First-principles data

In-Ga-Zn oxide (amorphous, 3:1:2 metal atomic ratio), In atom (neighbours O at 2.11, 2.13, 2.30, 2.32 and 2.33 Å; H at 1.82 Å; nearest metal Zn at 3.03 Å; 1.82 Å from the defect) at an O vacancy holding two H (charge 0; as two H on metals; the missing O was bonded to 4 In; nearest metals In at 1.9 Å, In at 2.2 Å, In at 2.4 Å, In at 2.4 Å and Ga at 3.4 Å) | LAK ΔSCF on r²SCAN geometries (remark: not checked against measurements; a learned potential made the glass) | In 3d binding energy relative to the average for indium in the defect-free film: 0.25 eV
In-Ga-Zn oxide (amorphous, 4:1:1 metal atomic ratio), In atom (neighbours O at 2.11, 2.15, 2.17, 2.21 and 2.27 Å; nearest metal Ga at 3.29 Å; 2.17 Å from the defect) at an O vacancy (charge +2; the missing O was bonded to 3 In and 1 Ga; nearest metals In at 2.2 Å, Ga at 2.2 Å, In at 2.4 Å, In at 2.7 Å and Zn at 3.0 Å) | r²SCAN ΔSCF (remark: not checked against measurements; a learned potential made the glass; includes a lasting rearrangement of the glass; without the cell's charged background, about 0.2 eV higher per unit of positive charge) | In 3d binding energy relative to the average for indium in the defect-free film: 0.69 eV
In-Ga-Zn oxide (amorphous, 3:1:1 metal atomic ratio), In atom (with a share of the trapped electrons; neighbours O at 2.06, 2.07, 2.18 and 2.18 Å; nearest metal In at 2.72 Å; 2.48 Å from the defect) at interstitial H (charge -1; as a hydroxyl; nearest metals Ga at 2.3 Å, In at 2.5 Å, In at 2.5 Å, In at 2.8 Å and Ga at 2.9 Å) | r²SCAN ΔSCF (remark: not checked against measurements; a learned potential made the glass; it may ionize in a larger cell; metals trap two of the electrons, and in HSE06 such forms are almost never as stable as charge +1; includes a lasting rearrangement of the glass; without the cell's charged background, about 0.2 eV higher per unit of positive charge) | In 3d binding energy relative to the average for indium in the defect-free film: -0.61 eV
reduced-density amorphous InGaZnO4 (ρ = 5.53 g cm⁻³), In atom (with a share of the trapped electrons; neighbours O at 2.14, 2.21, 2.23 and 2.29 Å; nearest metal Zn at 2.57 Å; 1.68 Å from the defect) at an O vacancy (charge 0; the missing O was bonded to 3 In and 1 Zn; nearest metals In at 1.7 Å, Zn at 2.0 Å, In at 2.5 Å, In at 2.9 Å and In at 2.9 Å) | r²SCAN ΔSCF (remark: not checked against measurements; a learned potential made the glass) | In 3d binding energy relative to the average for indium in the defect-free film: -0.62 eV